Compound, System, Method, Remark, "Passivation energy ΔE_pass relative to solid orthorhombic S8 (negative = exothermic), E_F at midgap of amorphous InGaZnO4 [eV]", "Energy change on passivating with H2S and liberating H2 (negative if exothermic), E_F at mid-gap of amorphous InGaZnO4 [eV]"
V_O with added S near the a-SiO2/a-InGaZnO4 interface, at a depth of 0.3 Å in amorphous SiO2 from interface 1, HISS, one site in one model; a nearby site is lower; a lower state of another sort isn't counted; includes a wider rearrangement of the stack; its depth differs with its charge; not checked against measurements, 0.72, 1.21